Computed values

the reaction Mo((CH3)3CN)(N(CH3)2)2* → Mo((CH3)3CN)(N(CH3)2)* + N(CH3)2* on Mo(110) by RPBE//rev-vdW-DF2 (remark: this method puts whole depositions too far uphill) -> energy change of the surface reaction, each species adsorbed on its own -0.21 eV
adsorbed CH on Ru(0001) by rev-vdW-DF2 (remark: this method missed its lab check) -> formation energy w.r.t. CH4(g) + H2(g) 0.43 eV
gas-phase dissociative electron attachment e⁻ + ZnH(NEt2) → ZnH + NEt2⁻ by CCSD(T)//ωB97X-D3(BJ) (remark: not checked against measurements) -> thermodynamic threshold (T = 0 K) 2.61 eV
rock-salt TiN in Fm-3m, Au on Ti's site by r2SCAN meta-GGA (remark: not checked against measurements) -> lowest eigenvalue of the elastic dipole tensor (positive for lattice expansion) 14.3 eV, middle principal value of the elastic dipole tensor P_ij (positive = expands the crystal) 14.3 eV, largest eigenvalue of the defect force-dipole tensor (positive when the defect expands the lattice) 14.7 eV
SiCl* on Cu(111), slab cell with a surface area of 0.9 nm² by rev-vdW-DF2 (remark: at best metastable in rev-vdW-DF2) -> Ē_f per adsorbate (θ = 7.8 nm⁻², zero of energy: SiH4(g), HCl(g), H2(g)) -1.24 eV, Ē_f per adsorbate (θ = 8.9 nm⁻², zero of energy: SiH4(g), HCl(g), H2(g)) -1.16 eV
originally adsorbate-free Ge(100) with buckled dimer rows in p(2×2) order, with 3.1 HF nm⁻² added by adsorption, 1.28 nm² slab cell by RPBE//r2SCAN+rVV10 (remark: r2SCAN+rVV10 missed its lab check on level shifts) -> surface-modification-induced change in vacuum level relative to the electrostatic potential at the slab center 1.04 eV
Lu-doped wurtzite GaN with Lu on 4.17% of cation sites, unstressed single-domain crystal, disorder represented by a single Ga46Lu2N48 quasirandom cell by r2SCAN+rVV10 (remark: not checked against measurements) -> piezoelectric tensor element e33 0.87 C/m², piezoelectric tensor element e31 -0.45 C/m², piezoelectric tensor element e15 -0.31 C/m², effective thin-film piezoelectric coefficient e31,f -0.70 C/m²
a-In–Ga–Zn–O with cation ratio In:Ga:Zn = 3:1:1, O atom (bonded to 3 In and 1 Zn; 3.06 Å from the defect) at an O vacancy (charge 0; the missing O was bonded to 2 In and 1 Ga; nearest metals Ga at 1.6 Å, In at 1.9 Å, In at 2.6 Å, In at 3.5 Å and In at 3.7 Å) by r2SCAN meta-GGA (remark: such values missed their lab check; a learned potential made the glass; it may ionize in a larger cell) -> ¹⁷O quadrupole coupling C_Q (eQV_zz/h) 3.28 MHz, asymmetry η_Q of the quadrupole coupling tensor 0.70